barium strontium palladium antimonide (BaSrPd4Sb4) in C2/m | PBEsol | DOS within ~0.2 eV of EF 0.454 states/eV per atom
Pt4NiAl3 intermetallic in P3m1 | MACE-MPA-0 (machine-learned potential) | minimum optical phonon frequency ω_min at the Γ point (imaginary modes negative) 39.00 cm⁻¹
manganese zirconium oxide (Mn2Zr2O7) in Ima2 | PBE+U | magnetic moment per atom 0.7 μB per atom
Li6AsO5Cl in F-43m, +1.5% isotropic strain within the (001) plane | rSCAN | calculated band gap Eg 4.5 eV
Fe2Ga3Al3 in P2/m, +1% biaxial strain in the (001) plane | PBE (remark: doubtful) | mh* (harmonic average over directions) 1.126 m_0
titanium tantalum silicide (Ti3TaSi4) in Pmmm, ε_[001] = -2.4%, uniaxial | PBEsol | lattice constant a 3.597 Å | b-axis lattice constant 4.357 Å | length of lattice vector c 7.374 Å | ρ 6.278 g cm⁻³ | average nearest-neighbour interatomic distance 2.567 Å | shortest Ta–neighbor distance in the first coordination shell 2.604 Å
indium gallium yttrium nitride (InGa4YN6) in P3m1 | GLLB-SC | CBM effective mass 0.18 m_0
tungsten nitride (W4N3) in I4/mmm, under 8 GPa pressure | r2SCAN | DOS within ~0.2 eV of EF 0.686 states/eV per atom